Ti2WAl intermetallic (Fm-3m), hafnium incorporated on the titanium sublattice (Hf_{Ti}), sublattice concentration 1/16; optB88-vdW; density of states within about 0.4 eV of the Fermi level 0.686 states/eV per atom
Ca4RhAu3 (R-3m), neutral Au vacancy (8-fold site), 32-atom cell; r2SCAN+SOC; density of states within about 0.4 eV of the Fermi level 0.460 states/eV per atom
BaCaZn2Sn2 (Cm); PBEsol; density of states within about 0.4 eV of the Fermi level 0.281 states/eV per atom
silver indium selenide (R-3m); r2SCAN; density of states within about 0.4 eV of the Fermi level 0.298 states/eV per atom
keithconnite (Pd20Te7), gold incorporated on the palladium sublattice (Au_{Pd}) (site 3 of 4), sublattice concentration 1/20; r2SCAN+SOC; density of states within about 0.4 eV of the Fermi level 0.436 states/eV per atom
SnLa4SbSe2 (P2/m), neutral lanthanum monovacancy (V_{La}) (next to 1 Sb, 3 Se and 2 Sn), 32-atom supercell; optPBE-vdW; density of states within about 0.4 eV of the Fermi level 0.425 states/eV per atom
NbW3S3Se5 (P3m1); MS-PBEl; density of states within about 0.4 eV of the Fermi level 0.257 states/eV per atom
Y2Hf2N3 (yttrium hafnium nitride) (C2/m), neutral nitrogen monovacancy (V_{N}) (next to 3 Hf and 3 Y), 35-atom supercell; PBEsol; density of states within about 0.4 eV of the Fermi level 0.423 states/eV per atom
Ti2AgAl3 intermetallic (P3m1); HSE06; density of states within about 0.4 eV of the Fermi level 0.468 states/eV per atom
D022 titanium trialuminide (I4/mmm), lead incorporated on the aluminum sublattice (Pb_{Al}) (site 1 of 2), sublattice concentration 1/27; mBEEF; density of states within about 0.4 eV of the Fermi level 0.421 states/eV per atom
Ir2CuO6 (iridium copper oxide) (P42/mnm); HISS; density of states within about 0.4 eV of the Fermi level 0.315 states/eV per atom
SrRuSi3 (strontium ruthenium silicide) (I4mm); HSE06; density of states within about 0.4 eV of the Fermi level 0.406 states/eV per atom
A15 InNb3; optB88-vdW; density of states within about 0.4 eV of the Fermi level 1.334 states/eV per atom
VCr5Pd2 intermetallic (P-4m2); HSE06 (remark: doubtful: this method may have relaxed the cell to another structure than the given one); density of states within about 0.4 eV of the Fermi level 0.611 states/eV per atom; energy of mixing from V3Pd and Cr3Pd in the Pm-3n structure -61.08 meV/atom
Pd4AuIn3 intermetallic (P4/mmm), neutral gold antisite on the palladium site (Au_{Pd}), 32-atom supercell; PBEsol; density of states within about 0.4 eV of the Fermi level 0.360 states/eV per atom
Y4PtSe2S (P2/m); vdW-DF2; density of states within about 0.4 eV of the Fermi level 0.595 states/eV per atom
ScHfPd4Ga2 intermetallic (P-6m2), neutral interstitial oxygen (O_{i}), 32-atom supercell; PBEsol; density of states within about 0.4 eV of the Fermi level 0.509 states/eV per atom
ZrTaNi4Si4 (Cmmm); LDA; density of states within about 0.4 eV of the Fermi level 0.559 states/eV per atom; energy of mixing from TaNi2Si2 and ZrNi2Si2 in the I4/mmm structure 5.734 meV/atom
Zr3Hf3C2N4 (P3m1), germanium incorporated on the carbon sublattice (Ge_{C}) (next to 6 Zr), sublattice concentration 1/6; LDA; density of states within about 0.4 eV of the Fermi level 0.288 states/eV per atom
Zr6RhSn intermetallic (Pm-3), gold incorporated on the rhodium sublattice (Au_{Rh}), sublattice concentration 1/4; r2SCAN; density of states within about 0.4 eV of the Fermi level 1.014 states/eV per atom
iridium oxide (P42/mnm); HISS; density of states within about 0.4 eV of the Fermi level 0.364 states/eV per atom
Sc4GeAsTe2 (P2/m), neutral germanium antisite on the scandium site (Ge_{Sc}) (next to 1 As, 2 Ge and 3 Te), 32-atom supercell; r2SCAN; density of states within about 0.4 eV of the Fermi level 0.294 states/eV per atom
WAl4 intermetallic (Cm), sodium incorporated on the tungsten sublattice (Na_{W}) (11-fold site), sublattice concentration 1/6; N12; density of states within about 0.4 eV of the Fermi level 0.259 states/eV per atom
ZrTi2SnS8 (zirconium titanium tin sulfide) (P2/m), neutral tin antisite on the titanium site (Sn_{Ti}) (site 2 of 2), 24-atom supercell; rVV10; density of states within about 0.4 eV of the Fermi level 0.194 states/eV per atom
YScHf2P4 (yttrium scandium hafnium phosphide) (P2/m), antimony incorporated on the phosphorus sublattice (Sb_{P}) (next to 3 Hf, 1 Sc and 2 Y), sublattice concentration 1/16; r2SCAN+SOC; density of states within about 0.4 eV of the Fermi level 0.328 states/eV per atom
Ca2Rh3Pt intermetallic (R-3m), magnesium incorporated on the calcium sublattice (Mg_{Ca}), sublattice concentration 1/8; MS0; density of states within about 0.4 eV of the Fermi level 0.726 states/eV per atom
BaAgAl3 intermetallic (I4mm); PBEsol; density of states within about 0.4 eV of the Fermi level 0.461 states/eV per atom
Sc10Ga3Bi3 (P-62m), neutral Bi vacancy, 32-atom cell; r2SCAN; density of states within about 0.4 eV of the Fermi level 0.785 states/eV per atom
BaRhAl6 intermetallic (P4/mmm); PBEsol; density of states within about 0.4 eV of the Fermi level 0.382 states/eV per atom
Hf10Ga6C (hafnium gallium carbide) (P-31m); r2SCAN; density of states within about 0.4 eV of the Fermi level 0.608 states/eV per atom
TaWIr3Co3 intermetallic (Amm2); PBEsol; density of states within about 0.4 eV of the Fermi level 0.716 states/eV per atom
Ti4Rh5Cu (P4/mmm), Ni substituting for Cu, 1 in 4; r2SCAN; density of states within about 0.4 eV of the Fermi level 0.858 states/eV per atom